First-principles data

GGA-PBEsol gives the (101̄0) face of MAX-phase Cr₂AlC (no spin) a vacuum work function of 4.44 eV.
r²SCAN gives the (130) face of Ca₂Pd₂Bi in Fdd2, No. 43 a vacuum work function of 3.39 eV.
r²SCAN predicts that the (001) face of Y₃Co₃Ga₈ in Immm, No. 71 has a vacuum work function of 3.74 eV.
r²SCAN+rVV10 predicts that the (131) face of In₅Te₆ in C2/m, No. 12 has a vacuum work function of 4.69 eV.
r²SCAN gives the (301) face of Ta₅W₄ in I4/mmm, No. 139 a vacuum work function of 4.83 eV.
r²SCAN gives the (10-1) surface of Ti5Ru in C2/m a vacuum work function of 3.40 eV.
r²SCAN predicts that the (112̄2) face of Nb₂Fe₃Al in P6₃/mmc, No. 194 has a vacuum work function of 4.14 eV.
r²SCAN predicts that the (001) face of CoPd₂ in Immm, No. 71 has a vacuum work function of 4.45 eV.
r²SCAN predicts that the (131) surface of MoCr3 in Cmcm has a vacuum work function of 3.87 eV.
r²SCAN predicts that the (111) face of A15 Ti₃Hg has a vacuum work function of 3.69 eV.
r²SCAN gives the (331) surface of Sc2OsIr in Fm-3m a vacuum work function of 4.06 eV.
r²SCAN+rVV10 gives the (011) surface of Na2HgPb in Cmcm a vacuum work function of 3.18 eV.